We ran TASK on oxygen vacancy near the interface of silicon (001) with HfO<sub>2</sub> (a-HfO<sub>2</sub>, 6.5 Å from interface 1 = upper Si(001) surface in contact with HfO<sub>2</sub>) (remark: one site in one model; shallow levels aren't counted; a lower structure may be missing) and found that its stable charge with the Fermi level at the VBM of Si is 2 e and its stable charge with the Fermi level at the CBM of Si is 1 e.
We ran DFT-HSE06 on B_Si + H near the SiO<sub>2</sub>/Si(001) interface (model 2) (2.8 Å deep in Si, measured from interface 1) (remark: one site in one model; shallow levels aren't counted) and found that its stable charge with the Fermi level at the VBM of Si is 0.00 e and its stable charge with the Fermi level at the CBM of Si is -1 e.